Relaxed structures from a DFT study of SiH3SiH2 adsorbed on Si-terminated Mo3Si(110) precovered with 3.7 N(CH3)2 per nm²

They can include metastable forms and reference structures, such as a clean host or a free molecule. Learned potentials proposed many of the starting structures, and made any amorphous part.

A slab (C10H35Mo48N5Si26), relaxed in rev-vdW-DF2 with the first 32 atoms held:
124
Lattice="11.9807 0 0 -3.9936 11.2955 0 0 0 22.5" pbc="T T F"
Si 5.99 0 6
Si 9.984 1.412 6
Si 1.997 2.824 6
Si 5.99 4.236 6
Si -1.997 5.648 6
Si 1.997 7.06 6
Si 5.99 8.472 6
Si -1.997 9.884 6
Mo 0.499 0.706 6.865
Mo 3.494 0.706 6.865
Mo -0.499 3.53 6.865
Mo 8.486 3.53 6.865
Mo 4.493 6.354 6.865
Mo 7.488 6.354 6.865
Mo 0.499 9.178 6.865
Mo 3.494 9.178 6.865
Mo 7.987 0.706 7.729
Mo 5.99 2.118 7.729
Mo 3.994 3.53 7.729
Mo 1.997 4.942 7.729
Mo 0 6.354 7.729
Mo -1.997 7.766 7.729
Mo 7.987 9.178 7.729
Mo 5.99 10.589 7.729
Mo 1.498 2.118 8.594
Mo 10.483 2.118 8.594
Mo 6.489 4.942 8.594
Mo 9.485 4.942 8.594
Mo 2.496 7.766 8.594
Mo 5.491 7.766 8.594
Mo -1.498 10.589 8.594
Mo 1.498 10.589 8.594
Si 0.001 0.008 9.435
Si 4.011 1.384 9.444
Si 7.996 2.812 9.432
Si 0.006 4.242 9.418
Si 4 5.643 9.43
Si 7.963 7.068 9.442
Si -0.012 8.474 9.438
Si 3.975 9.87 9.436
Mo 9.434 0.624 10.318
Mo 5.481 3.44 10.325
Mo 2.554 3.58 10.316
Mo 1.463 6.298 10.324
Mo -1.468 6.416 10.31
Mo -2.583 9.132 10.345
Mo 6.503 9.303 10.319
Mo 6.585 0.751 10.358
Mo 0.036 2.138 11.113
Mo 9.984 3.573 11.117
Mo 5.978 6.321 11.129
Mo 3.967 7.751 11.143
Mo 1.981 9.132 11.15
Mo -0.061 10.552 11.14
Mo 1.984 0.709 11.162
Mo 7.984 4.937 11.167
Mo 4.422 2.071 12.01
Mo 0.466 4.882 11.992
Mo 3.529 4.99 12.013
Mo 8.402 7.674 12.016
Mo -0.482 7.78 12.018
Mo 7.602 2.24 12.224
Mo 7.56 10.726 12.243
Mo 4.468 10.501 12.25
Si 10.031 1.475 12.597
Si 6.033 8.476 12.624
Si 1.882 11.288 12.653
Si 5.946 4.231 12.84
Si -1.963 5.688 12.838
Si 2.032 2.909 12.855
Si 1.941 7.006 12.865
Si -2.01 9.843 12.854
H 7.422 2.187 14.041
H 7.666 10.635 14.059
Si 7.543 0.518 14.158
Si 5.991 10.62 14.352
H 8.343 3.956 14.485
N 5.713 4.643 14.549
H 6.537 6.577 14.452
H 2.783 9.204 14.512
H 0.411 10.154 14.485
N 1.724 2.573 14.553
H -0.063 3.672 14.58
N 9.919 5.338 14.565
N 2.219 7.19 14.599
N -1.592 9.517 14.55
H 3.348 1.249 14.72
H 4.951 2.731 14.968
H 1.75 5.178 15.015
H 8.57 8.525 14.989
H -0.228 1.988 15.148
C 0.444 2.874 15.147
C 9.179 4.234 15.139
H -0.683 6.847 15.068
H 9.941 0.564 15.239
C 6.17 5.858 15.197
C 2.864 8.344 15.188
C -0.329 9.794 15.212
H 1.803 0.614 15.337
C 2.426 1.525 15.257
H 9.808 3.333 15.287
H 3.942 8.166 15.378
H 6.068 9.523 15.388
C 5.343 3.61 15.498
C -1.252 6.037 15.547
C 2.208 6.05 15.499
C -2.634 9.129 15.488
H 7.318 0.513 15.638
H 0.072 8.877 15.682
H 3.234 5.762 15.797
H 5.352 6.337 15.766
H 6.991 5.653 15.909
H -3.133 10.011 15.943
H -0.535 5.354 16.036
H -0.438 10.556 16.008
H 6.213 3.287 16.108
H 8.775 4.519 16.127
H 0.564 3.205 16.197
H 4.56 3.97 16.19
H 2.391 8.605 16.155
H 2.7 1.848 16.281
H -1.893 6.461 16.341
H -2.203 8.535 16.307
H 1.647 6.29 16.423

A slab (C10H35Mo48N5Si26), relaxed in rev-vdW-DF2 with the first 32 atoms held:
124
Lattice="11.9807 0 0 -3.9936 11.2955 0 0 0 22.5" pbc="T T F"
Si 5.99 0 6
Si 9.984 1.412 6
Si 1.997 2.824 6
Si 5.99 4.236 6
Si -1.997 5.648 6
Si 1.997 7.06 6
Si 5.99 8.472 6
Si -1.997 9.884 6
Mo 0.499 0.706 6.865
Mo 3.494 0.706 6.865
Mo -0.499 3.53 6.865
Mo 8.486 3.53 6.865
Mo 4.493 6.354 6.865
Mo 7.488 6.354 6.865
Mo 0.499 9.178 6.865
Mo 3.494 9.178 6.865
Mo 7.987 0.706 7.729
Mo 5.99 2.118 7.729
Mo 3.994 3.53 7.729
Mo 1.997 4.942 7.729
Mo 0 6.354 7.729
Mo -1.997 7.766 7.729
Mo 7.987 9.178 7.729
Mo 5.99 10.589 7.729
Mo 1.498 2.118 8.594
Mo 10.483 2.118 8.594
Mo 6.489 4.942 8.594
Mo 9.485 4.942 8.594
Mo 2.496 7.766 8.594
Mo 5.491 7.766 8.594
Mo -1.498 10.589 8.594
Mo 1.498 10.589 8.594
Si 11.966 0.005 9.432
Si 4.008 1.395 9.448
Si 8.002 2.826 9.439
Si 0 4.241 9.419
Si 4.001 5.637 9.43
Si -0.01 8.478 9.431
Si 3.986 9.864 9.43
Si 7.963 7.067 9.45
Mo 9.422 0.625 10.312
Mo 6.595 0.757 10.316
Mo 5.488 3.433 10.339
Mo 2.546 3.585 10.315
Mo 1.453 6.296 10.315
Mo -1.47 6.422 10.32
Mo -2.58 9.143 10.337
Mo 6.505 9.279 10.359
Mo 0.04 2.136 11.118
Mo 9.993 3.576 11.126
Mo 5.987 6.29 11.128
Mo 3.961 7.742 11.121
Mo 1.99 9.148 11.137
Mo -0.034 10.576 11.137
Mo 1.993 0.709 11.166
Mo 7.997 4.937 11.179
Mo 4.455 2.053 12.04
Mo 0.464 4.893 11.999
Mo 3.529 4.98 12.007
Mo 8.479 7.709 12.04
Mo -0.472 7.822 12.008
Mo 7.593 2.202 12.224
Mo 4.405 10.519 12.25
Mo 7.55 10.737 12.216
Si 5.968 0.035 12.621
Si 10.021 1.46 12.583
Si 5.996 8.345 12.654
Si 2.031 2.876 12.833
Si -1.941 5.686 12.847
Si 5.965 4.206 12.861
Si 1.949 6.993 12.851
Si -1.99 9.863 12.876
H 7.44 2.246 14.048
H 7.513 10.594 14.04
Si 5.932 10.078 14.162
Si 8.004 0.69 14.354
H 0.833 0.807 14.53
H 9.515 3.358 14.503
H 6.846 6.443 14.463
N 2.231 7.382 14.545
H 0.047 11.238 14.462
N 1.682 2.723 14.554
N 5.871 4.582 14.589
N -1.764 5.332 14.568
H 0.607 8.709 14.645
N -1.648 10.001 14.615
H 3.99 6.235 14.683
H -0.306 2.082 15.003
H 2.759 4.457 15.034
H -1.028 7.26 14.957
C 0.747 1.751 15.084
H 4.894 2.773 15.056
H 8.806 8.644 15.139
H 9.183 1.081 15.239
C 9.84 4.106 15.235
C 6.555 5.696 15.215
C 3.478 7.062 15.198
H 4.172 7.931 15.201
C 1.543 8.485 15.176
H 2.159 9.409 15.172
C -0.68 10.903 15.213
H 6.944 0.389 15.385
C 5.502 3.553 15.543
C 2.02 3.785 15.486
C -1.265 6.332 15.493
H 2.841 0.508 15.644
C -2.555 9.433 15.595
H 6.024 9.861 15.641
H 7.469 5.369 15.745
H -1.291 3.699 15.813
H 1.138 4.394 15.763
H 6.394 3.063 15.987
H 9.015 4.267 15.956
H -0.346 5.982 16.002
H 5.903 6.187 15.963
H -3.236 10.197 16.023
H -0.133 10.394 16.028
H 0.959 1.56 16.151
H 1.301 8.245 16.23
H -2.02 6.556 16.272
H 3.306 6.77 16.254
H 2.446 3.36 16.415
H 4.915 3.99 16.371
H -1.988 8.991 16.434

A slab (C10H35Mo48N5Si26), relaxed in rev-vdW-DF2 with the first 32 atoms held:
124
Lattice="11.9807 0 0 -3.9936 11.2955 0 0 0 22.5" pbc="T T F"
Si 5.99 0 6
Si 9.984 1.412 6
Si 1.997 2.824 6
Si 5.99 4.236 6
Si -1.997 5.648 6
Si 1.997 7.06 6
Si 5.99 8.472 6
Si -1.997 9.884 6
Mo 0.499 0.706 6.865
Mo 3.494 0.706 6.865
Mo -0.499 3.53 6.865
Mo 8.486 3.53 6.865
Mo 4.493 6.354 6.865
Mo 7.488 6.354 6.865
Mo 0.499 9.178 6.865
Mo 3.494 9.178 6.865
Mo 7.987 0.706 7.729
Mo 5.99 2.118 7.729
Mo 3.994 3.53 7.729
Mo 1.997 4.942 7.729
Mo 0 6.354 7.729
Mo -1.997 7.766 7.729
Mo 7.987 9.178 7.729
Mo 5.99 10.589 7.729
Mo 1.498 2.118 8.594
Mo 10.483 2.118 8.594
Mo 6.489 4.942 8.594
Mo 9.485 4.942 8.594
Mo 2.496 7.766 8.594
Mo 5.491 7.766 8.594
Mo -1.498 10.589 8.594
Mo 1.498 10.589 8.594
Si 0.001 0.008 9.435
Si 4.011 1.384 9.444
Si 7.996 2.812 9.432
Si 0.006 4.242 9.418
Si 4 5.643 9.43
Si 7.963 7.068 9.442
Si -0.012 8.474 9.438
Si 3.975 9.87 9.436
Mo 9.434 0.624 10.318
Mo 5.481 3.44 10.325
Mo 2.554 3.58 10.316
Mo 1.463 6.298 10.324
Mo -1.468 6.416 10.31
Mo -2.582 9.132 10.345
Mo 6.503 9.302 10.319
Mo 6.585 0.751 10.358
Mo 0.036 2.138 11.113
Mo 9.984 3.573 11.117
Mo 5.978 6.321 11.129
Mo 3.967 7.751 11.143
Mo -0.061 10.552 11.14
Mo 1.984 0.709 11.162
Mo 7.984 4.937 11.167
Mo 1.981 9.132 11.15
Mo 4.422 2.07 12.009
Mo 0.466 4.882 11.992
Mo 3.529 4.99 12.013
Mo 8.401 7.674 12.016
Mo -0.482 7.78 12.018
Mo 7.602 2.239 12.224
Mo 7.561 10.726 12.243
Mo 4.469 10.501 12.25
Si 10.031 1.475 12.597
Si 6.033 8.475 12.624
Si 1.882 11.288 12.653
Si 5.946 4.23 12.84
Si -1.963 5.688 12.838
Si 2.032 2.909 12.855
Si 1.941 7.006 12.865
Si -2.01 9.842 12.854
H 7.422 2.187 14.041
H 7.666 10.635 14.059
Si 7.544 0.518 14.158
Si 5.991 10.619 14.352
H 8.343 3.956 14.486
N 5.714 4.641 14.549
H 6.542 6.574 14.453
H 2.78 9.206 14.512
N -1.591 9.515 14.55
H 0.412 10.151 14.485
N 1.725 2.573 14.553
H -0.062 3.674 14.58
N 9.919 5.338 14.566
N 2.218 7.191 14.6
H 3.347 1.249 14.72
H 4.952 2.728 14.968
H 1.753 5.178 15.015
H 8.571 8.523 14.989
H -0.228 1.991 15.149
C 0.445 2.876 15.147
C 9.179 4.234 15.14
H -0.682 6.847 15.068
H 9.942 0.564 15.239
C 6.171 5.856 15.197
C 2.863 8.345 15.188
C -0.329 9.793 15.212
H 1.803 0.615 15.338
C 2.426 1.526 15.258
H 9.808 3.333 15.287
H 3.941 8.168 15.376
H 6.068 9.523 15.388
C 5.342 3.608 15.498
C -1.251 6.037 15.547
C 2.21 6.051 15.499
C -2.634 9.127 15.487
H 7.319 0.513 15.638
H 0.071 8.876 15.684
H 3.236 5.764 15.797
H 5.351 6.337 15.764
H 6.989 5.65 15.914
H -3.133 10.009 15.941
H -0.534 5.353 16.036
H -0.438 10.556 16.006
H 6.211 3.286 16.11
H 8.775 4.52 16.127
H 0.566 3.207 16.198
H 4.557 3.967 16.189
H 2.391 8.606 16.155
H 2.701 1.849 16.281
H -1.891 6.461 16.341
H -2.203 8.535 16.308
H 1.649 6.29 16.423

A slab (C10H30Mo48N5Si24), relaxed in rev-vdW-DF2 with the first 32 atoms held:
117
Lattice="11.9807 0 0 -3.9936 11.2955 0 0 0 22.5" pbc="T T F"
Si 5.99 0 6
Si 9.984 1.412 6
Si 1.997 2.824 6
Si 5.99 4.236 6
Si -1.997 5.648 6
Si 1.997 7.06 6
Si 5.99 8.472 6
Si -1.997 9.884 6
Mo 0.499 0.706 6.865
Mo 3.494 0.706 6.865
Mo -0.499 3.53 6.865
Mo 8.486 3.53 6.865
Mo 4.493 6.354 6.865
Mo 7.488 6.354 6.865
Mo 0.499 9.178 6.865
Mo 3.494 9.178 6.865
Mo 7.987 0.706 7.729
Mo 5.99 2.118 7.729
Mo 3.994 3.53 7.729
Mo 1.997 4.942 7.729
Mo 0 6.354 7.729
Mo -1.997 7.766 7.729
Mo 7.987 9.178 7.729
Mo 5.99 10.589 7.729
Mo 1.498 2.118 8.594
Mo 10.483 2.118 8.594
Mo 6.489 4.942 8.594
Mo 9.485 4.942 8.594
Mo 2.496 7.766 8.594
Mo 5.491 7.766 8.594
Mo -1.498 10.589 8.594
Mo 1.498 10.589 8.594
Si 0.006 0.016 9.434
Si 8.001 2.836 9.437
Si -0.008 4.226 9.439
Si 4.003 5.65 9.443
Si 7.979 7.061 9.45
Si -0.001 8.482 9.442
Si 3.981 9.867 9.434
Si 3.999 1.404 9.451
Mo 9.418 0.617 10.311
Mo 6.555 0.785 10.309
Mo 5.458 3.464 10.337
Mo 2.534 3.586 10.322
Mo 1.454 6.295 10.315
Mo -1.462 6.409 10.321
Mo -2.546 9.128 10.336
Mo 6.539 9.266 10.308
Mo 0.005 2.107 11.139
Mo 9.974 3.534 11.148
Mo 3.987 7.769 11.147
Mo 2.005 9.175 11.147
Mo 1.997 0.71 11.157
Mo 7.988 4.939 11.162
Mo 5.999 6.348 11.152
Mo -0.009 10.595 11.157
Mo 0.46 4.886 12.006
Mo 3.518 4.989 12.012
Mo 8.471 7.72 12.046
Mo -0.462 7.811 12.006
Mo 4.457 2.089 12.053
Mo 7.526 2.182 12.081
Mo 4.449 10.522 12.11
Mo 7.538 10.637 12.074
Si 6.041 0.07 12.674
Si 9.945 1.343 12.658
Si 6.041 8.527 12.678
Si 2.017 2.856 12.836
Si 5.962 4.232 12.844
Si -1.957 5.666 12.838
Si 1.942 6.99 12.849
Si -1.98 9.848 12.853
H 0.72 0.788 14.45
H 7.44 6.152 14.434
N 1.608 2.691 14.545
H 9.331 3.374 14.486
N 2.241 7.397 14.542
H -0.072 11.286 14.468
N 6.117 4.521 14.578
N -1.821 5.306 14.563
N -1.763 10.044 14.6
H 3.975 6.22 14.663
H 0.605 8.702 14.675
H -0.404 2.08 14.916
C 0.639 1.723 15.022
H -1.027 7.208 14.97
H 4.235 7.945 15.036
H 2.172 9.464 15.05
H 4.998 2.809 15.08
H 2.631 4.445 15.072
C 3.517 7.099 15.147
H 8.654 8.713 15.072
C 9.709 4.097 15.222
C 6.736 5.703 15.15
C 1.579 8.525 15.154
C -0.786 10.92 15.22
H 5.992 6.474 15.425
C 1.921 3.731 15.509
C -1.315 6.29 15.501
C 5.535 3.635 15.572
C -2.678 9.454 15.563
H 2.737 0.504 15.694
H 10.534 3.631 15.789
H 1.022 4.301 15.811
H 8.903 4.31 15.947
H -0.426 5.912 16.041
H -3.329 10.219 16.031
H -0.226 10.379 16.006
H 0.814 1.505 16.091
H 7.287 5.441 16.07
H 6.318 3.202 16.223
H 4.819 4.176 16.22
H 3.401 6.891 16.228
H 1.417 8.344 16.234
H -2.084 6.548 16.255
H 2.37 3.294 16.421
H -2.117 8.954 16.374
